Simulation summary

With r²SCAN+rVV10, we obtain for orthorhombic PaBiCl2F6 (Pmmn, no. 59) a Pa 5f electron count per atom (filled states) of 1.3, a Pa 5f-band center vs. VBM (occupied states) of -3.74 eV, a Cl 3p electron count per atom (filled states) of 5.4, a Cl 3p-band center vs. VBM (occupied states) of -0.69 eV, a F 2p electron count per atom (filled states) of 5.4 and a F 2p-band center vs. VBM (occupied states) of -3.76 eV.